the aqueous cleavage of the B-O bond of BF2-OSi(OH)3 (a cluster model of borosilicate glass) by F⁻, 3 further explicit waters, etchant at 1 mol/L, associative path by DLPNO-CCSD(T)/CBS//B3LYP-D4 plus ωB97M-V/SMD solvation (remark: this method missed its lab check) -> Gibbs free energy change for forming the intermediate adduct from the separated reactants at 25 °C -42.9 kJ mol⁻¹
rutile tin(IV) oxide, point defect S_{O}, neutral defects, 1 × 10²⁰ cm⁻³, 300 K, RTA by HSE06 (partly with r²SCAN force constants) + T-matrix and Boltzmann transport (remark: the same calculation in r2SCAN missed its lab check) -> phonon frequency f_50 at 50% of the accumulated κ_ph 2.6 THz, phonon mean free path at 50% cumulative thermal conductivity 78 nm
amorphous oxide of Ga and Zn in the atomic ratio 1:5, Zn atom (bonded to 5 O and 1 H; to 5 O without the defect; 2.05 Å from the defect) at an O vacancy with one H 2.4 Å away (charge -1; as H on metal; the missing O was bonded to 4 Zn; the metals nearest to the vacant site are Zn at 1.6 Å, Zn at 1.6 Å, Zn at 1.8 Å, Zn at 2.3 Å and Zn at 3.2 Å) by r²SCAN (remark: not checked against measurements; a learned potential made the glass; the structure isn't a minimum in HSE06; it may ionize in a larger cell; metals trap two of the electrons, and in HSE06 such forms are almost never as stable as charge +1; without the cell's charged background, about 0.2 eV higher per unit of positive charge; with the core hole its sign may differ) -> initial-state Zn 1s binding energy relative to the average for zinc in the defect-free film 0.17 eV, Zn 1s binding energy shift in the initial-state approximation, relative to the same atom without the defect 0.06 eV
amorphous Ga-Zn oxide (Ga:Zn = 1:2), Ga atom (bonded to 5 O; 3.25 Å from the defect) at an O vacancy holding two H (charge 0; as two H on metals; the missing O was bonded to 4 Zn; nearest metals Zn at 1.6 Å, Zn at 1.8 Å, Zn at 2.3 Å, Zn at 2.6 Å and Zn at 3.4 Å) by r²SCAN (remark: such values missed their lab check; a learned potential made the glass) -> C_Q(⁷¹Ga) 26.1 MHz, EFG asymmetry parameter η 0.61
bare (100)-oriented ZrN surface, ordered monolayer of the thiol C12H26S (R-SH → RS* + ½ H2, R = dodecyl), areal density 3.18 nm⁻², 1-molecule supercell by rev-vdW-DF2 (remark: this kind of calculation missed its lab check; such tilts were far too large) -> tail tilt angle θ from the surface normal 57 °
manganese incorporated on ruthenium sites at the Σ9 symmetric tilt GB (plane (221), rotation axis [1-10]) in CsCl-type RuAl, solute coverage 3.75 atoms/nm² by LDA + Landauer transport (remark: the same calculation in r2SCAN missed its lab check on pure metals' clean boundaries; what a magnetic solute adds depends strongly on the functional; may not be converged) -> spin-up resistance-area product 2.34 fΩ m², RA of the spin-down channel alone 2.45 fΩ m²
bare monoclinic HfO2(001), surface Hf atom (bonded to 6 O; 0.9 Å below the adsorbate-free surface's top heavy atom) beside reacted HCOOH (split into CHO2 (on Hf) and H (on O)), coverage 0.95 per nm² by PBEsol ΔSCF on r²SCAN+rVV10 geometries (remark: its lab check passed, but had no case like this; the surface is metastable, as it has a lower form; its calibration, in a metal, may not carry over; other products may be lower; less sure for a transition metal in a compound) -> E_B(Hf 4f7/2) (adsorbate-free surface E_vac = 0, calibrated to one experimental line) 21.80 eV
O vacancy near an interface of the ZrO₂/SiO₂/Si(001) stack, 0.4 Å into amorphous SiO₂ from interface 3 (second SiO₂/ZrO₂ interface), site bonded to 1 Si and 2 Zr by HSE06 (remark: one site in one model; one charge is only metastable; this method missed its lab check; includes rebonding) -> ΔQ (+2/0) 10.5 amu^½ Å